AgAu6Sn in Amm2; r2SCAN meta-GGA; mean Bader basin volume (Ag): 15.7 Å³; mean Bader basin volume (Au): 18.8 Å³; mean Bader basin volume (Sn): 17.1 Å³
Hf3CoN in Cmcm; r2SCAN meta-GGA; mean Bader basin volume (Hf): 14.8 Å³; mean Bader basin volume (Co): 21.1 Å³; mean Bader basin volume (N): 12.0 Å³
B3FeRh6 in Cm; r2SCAN meta-GGA; mean Bader basin volume (Fe): 9.6 Å³; mean Bader basin volume (Rh): 14.1 Å³; mean Bader basin volume (B): 6.7 Å³
Cs2NiO2 in I4/mmm; r²SCAN+U+rVV10; mean Bader basin volume (Cs): 35.3 Å³; mean Bader basin volume (Ni): 21.6 Å³; mean Bader basin volume (O): 17.7 Å³
TlHgNbBr6 in P-31c; r²SCAN+rVV10; mean Bader basin volume (Tl): 33.6 Å³; mean Bader basin volume (Hg): 38.0 Å³; mean Bader basin volume (Nb): 12.4 Å³; mean Bader basin volume (Br): 37.1 Å³
AgCMnY2 in P4/mmm; r2SCAN meta-GGA; mean Bader basin volume (Y): 15.9 Å³; mean Bader basin volume (Mn): 17.5 Å³; mean Bader basin volume (Ag): 31.9 Å³; mean Bader basin volume (C): 15.8 Å³
RbYMgTe3 in P21/m; r²SCAN+rVV10; mean Bader basin volume (Rb): 29.8 Å³; mean Bader basin volume (Y): 16.7 Å³; mean Bader basin volume (Mg): 7.0 Å³; mean Bader basin volume (Te): 53.3 Å³
Ba2In3MgPt4 in P-4m2; r2SCAN meta-GGA; mean Bader basin volume (Ba): 26.2 Å³; mean Bader basin volume (Mg): 7.5 Å³; mean Bader basin volume (Pt): 30.5 Å³; mean Bader basin volume (In): 20.2 Å³